ordered Si0.5Ge2.5N4 (space group Pm, #6), Al atom occupying a Ge lattice site (Al_Ge) (site 5 of 5), substituted fraction x = 1/10 by PBEsol (remark: doubtful) -> cell spin magnetic moment 0.395 Bohr magnetons, largest local magnetic moment (spin contribution) 0.159 Bohr magnetons
TaWCo4 (space group P-6m2) by EAM (force field) -> bulk modulus K 207 GPa
TiNbCu2 (space group P2/m, #10), (100) slab, 9.6 Å thick film by r2SCAN -> D(E) averaged from about 0.2 eV below to about 0.2 eV above E_F 1.006 states/eV per atom
Al2PAs (space group P-4m2), (100) surface, 17.9 Å film by LDA -> valence band maximum below the vacuum level 5.53 eV
WSSe (space group R3m), sheet, 2 layers by PET-OMAD-S+D3(BJ) (machine-learned potential) -> cleaving energy 0.98 J/m2
MnNi4 (space group I4/mmm) by MEAM (force field) -> lowest ω_opt(Γ) (< 0 if imaginary) 124.6 cm^-1
WMo2C3 (space group P-6m2, #187) by r2SCAN -> D(E) averaged from about 0.4 eV below to about 0.4 eV above E_F 0.188 states/eV per atom
wurtzite aluminum phosphide (space group P6_3mc, #186), neutral P antisite on the Al site (P_Al), 36-atom cell, P-rich growth conditions by PET-OMat-S (machine-learned potential) -> formation enthalpy 1.61 eV